Calculated properties

With DFT (r2SCAN), we obtain for a Ga atom (bonded to 4 O; 3.29 Å from the defect) at interstitial H (charge +1; as a hydroxyl; nearest metals Ga at 2.4 Å, In at 2.6 Å, Ga at 2.7 Å, Zn at 2.9 Å and Ga at 3.2 Å) in amorphous In-Ga-Zn oxide (In:Ga:Zn = 1:3:2) (remark: not checked against measurements; a learned potential made the glass; without the cell's charged background, about 0.2 eV higher per unit of positive charge; with the core hole its sign may differ) an initial-state Ga 1s binding energy relative to the average for gallium in the defect-free film of 0.24 eV and a Ga 1s binding energy shift in the initial-state approximation, relative to the same atom without the defect of 0.05 eV. Calculations on Si on Al's site at the Al core of the 30° Shockley partial in AlSb (F-43m) (Burgers vector 1/6⟨112⟩, line along ⟨110⟩, glide plane (111), core structure: glide set, with its core atoms paired along the line, one defect per 17.5 Å of line) with HSE06 on r²SCAN geometries (remark: the same calculation in r2SCAN missed its lab check in Si; includes the potential of a charged line, which depends on the cell) yield a segregation energy to the dislocation with EF at VBM + 0.28 eV, sign chosen so that positive means attraction of 0.84 eV and a segregation energy to the dislocation with EF at VBM + 1.35 eV, sign chosen so that positive means attraction of 0.84 eV. Calculations on an extra Al atom in amorphous La2O3 (charge +3, mean over cells) with r²SCAN+rVV10 on r²SCAN geometries (remark: not checked against measurements; a learned potential made the glass; may be too low, as a lower state was found; the glass settles at the lowest site, which raises the barrier; a lower path may be missing; a saddle is unconfirmed) yield an Em for migration 10 Å away from the lowest-energy site of 4.48 eV. Calculations on the first activated complex formed as HF splits the indium–nitrogen bond of InCl2(H2O)-NHIn(OH)2(H2O) (a cluster mimicking InN) in aqueous solution (3 further explicit waters, etchant at 1 mol/L, a path on which the metal first binds the new group; at this point: In-F forms) with B3LYP-D4/C-PCM yield an In-N bond distance (bond to the leaving group) of 2.198 Å, an imaginary-mode frequency νi (magnitude) of 79 cm^-1, an In···F distance for the bond being formed of 2.684 Å and an angle of the bond being formed to the leaving-group bond of 76 degrees.